Calculated properties

formula; space group; system; method; remark; result
PdCoFe (110) surface; I4mm; 9.7 Å film; GGA-PBEsol; -; "DOS near E_F (about ±0.2 eV) 1.063 states/eV per atom; degree of spin polarisation around E_F -70.23 %; maximum atom-resolved spin moment 2.942 μB"
CdPtSb₃; I4mm; sheet, 2 layers; LDA; -; DOS near E_F (about ±0.2 eV) 0.515 states/eV per atom
MoWTa; -; (010) film, about 14 Å thick (on the ordered crystal's own axes), with Ru for the outermost Mo; GGA-PBEsol; -; DOS near E_F (about ±0.2 eV) 0.654 states/eV per atom
Cr₂BaAs₂ (101) surface; I4/mmm; 3.9 Å film; GGA-PBE; "not the ground state; doubtful"; "DOS near E_F (about ±0.2 eV) 0.291 states/eV per atom; degree of spin polarisation around E_F 82.90 %"
dititanium carbide (112̄0) surface; R3̄m; 4.6 Å film; PBE+rVV10L; -; DOS near E_F (about ±0.2 eV) 1.207 states/eV per atom
Al₃Co (110) surface; P4/mmm; 9.7 Å film; GGA-PBEsol; doubtful; DOS near E_F (about ±0.2 eV) 0.625 states/eV per atom
Li; Fm-3m; -; GGA-PBEsol; -; "DOS near E_F (about ±0.2 eV) 0.498 states/eV per atom; Fermi-surface average of v_F 7.954 10⁵ m/s"
ZnCu₄ (110) surface; I4/m; 12.3 Å film; revPBE; -; DOS near E_F (about ±0.2 eV) 0.306 states/eV per atom
cubic titanium carbide (110) surface; -; 12.3 Å film; GGA-PBEsol; -; DOS near E_F (about ±0.2 eV) 0.364 states/eV per atom
NiTiSi₄ (112̄0) surface; R3̄m; 3.6 Å film; GGA-PBEsol; -; DOS near E_F (about ±0.2 eV) 0.500 states/eV per atom
SbP2; P21/m; sheet, 2 layers; PBE+D3(BJ); -; DOS near E_F (about ±0.2 eV) 0.330 states/eV per atom
CuPd₂Li; Fm3̄m; -; GGA-PBE; doubtful; "DOS near E_F (about ±0.2 eV) 0.425 states/eV per atom; Fermi-surface average of v_F 2.744 10⁵ m/s"